Calculated properties

Q: What does B3LYP-D4/C-PCM with 12 explicit outer waters give for [BF3(OH)]- (solvent: water) (tetrahedral coordination, spin singlet)?
A: The mean length of the B–F bonds is 1.431 angstrom, the mean B–OH bond distance is 1.424 angstrom, the nHB donated to outer-shell waters is 1 and the number of H-bonds accepted from outer-shell waters is 6.